Simulation summary

With PET-OMat-S+D3(BJ) (machine-learned potential), we obtain for PbAgP [R3m] (remark: without LO-TO splitting) a highest zone-center phonon of 368 cm⁻¹.

Calculations on SrCd2Bi2 [P-3m1] with HSE06 hybrid DFT (remark: without LO-TO splitting) yield a highest zone-center phonon of 121 cm⁻¹.

Calculations on hexagonal titanium diboride (-1.2% biaxial strain in the (10-10) plane) with HSE06 hybrid DFT (remark: without LO-TO splitting) yield a highest zone-center phonon of 951 cm⁻¹.

With DFT (PBEsol), we obtain for Ga3InP2Sb2 [R3m] (+3% shear strain between [11-20] and [1-100]) (remark: without LO-TO splitting) a highest zone-center phonon of 349 cm⁻¹.

Calculations on FeB-type titanium monosilicide [Pnma] with PET-OMAD-S (machine-learned potential) (remark: without LO-TO splitting) yield a highest zone-center phonon of 457 cm⁻¹.

With SG4, we obtain for Ga4InP3Sb2 [R3m] (remark: without LO-TO splitting) a highest zone-center phonon of 356 cm⁻¹.

Calculations on As4Se4Br3Cl [Cm] (on the lattice of Sb4Se4Br3Cl) with rVV10 (remark: without LO-TO splitting) yield a highest zone-center phonon of 241 cm⁻¹.

Calculations on In3Sc6CdMg2 [C2/m] (-1.2% biaxial strain in the (100) plane) with DFT (PBEsol) (remark: without LO-TO splitting) yield a highest zone-center phonon of 286 cm⁻¹.

Calculations on CoTa8Si3 [P422] with HSE06 hybrid DFT (remark: without LO-TO splitting) yield a highest zone-center phonon of 442 cm⁻¹.

With HSE06 hybrid DFT, we obtain for Ag3Fr2Cl5 [C2/m] (remark: without LO-TO splitting) a highest zone-center phonon of 213 cm⁻¹.

Calculations on HgAs2 [P-3m1] with DFT-LDA (remark: without LO-TO splitting) yield a highest zone-center phonon of 225 cm⁻¹.

With DFT (PBEsol), we obtain for VMoC [P2_1/m] (remark: without LO-TO splitting) a highest zone-center phonon of 726 cm⁻¹.